Computed values

compound; space group; system; functional; result
HgCd3Se4; Pm, #6; in-plane biaxial strain of -1.2%, (100) orientation ({0001} in the parent hexagonal cell); DFT (PBEsol); "lattice constant a 7.141 Å; lattice constant b 4.260 Å; lattice constant c 7.368 Å"
CoAc4Cl5; Immm, #71; (100) surface plane, 8.0 Å thick film; DFT (PBEsol); surface energy 0.61 J/m²